Calculated properties

Pt-Pd-Cu compound PtPd14Cu in Amm2, No. 38 by EV93 → electronic DOS in a window of about ±0.4 eV centered on the Fermi energy 1.666 states/eV per atom
Sc-Ru-Co compound Sc4Ru3Co in I4/mmm, No. 139, (100) face, 4.4-Å-thick slab by r2SCAN+rVV10 → work function 3.7 eV
Hf2Nb3Si4TaW2 in Pm, No. 6 by PBEsol → bulk modulus B 209 GPa
In4SSeTe4 in Cm, No. 8 by r2SCAN+D3(BJ) → avg. distance from In to its 4 NNs 2.795 angstrom
InGa5AlSb7 (indium gallium aluminum antimonide) in Cm, No. 8 by r²SCAN → unit-cell parameter a 7.588 angstrom, lattice parameter b 4.379 angstrom, lattice constant c 25.21 angstrom
Nb5Pd4Au in P4/mmm, (110) surface, 5.9 Å film by HSE06 → calculated energy band gap 0.0 eV
Ca-Y-Ag compound CaY2Ag6 in P6/mmm, No. 191, (10-10) face, 21.0-Å-thick slab by HSE06 → calculated energy band gap 0.0 eV
Ca5Ir3O12 (calcium iridium oxide) in P-62m, No. 189, iridium-site tin (SnIr), 1 in every 6 substituted by PET-OMAD-S (machine-learned potential) → substitution energy -2.3 eV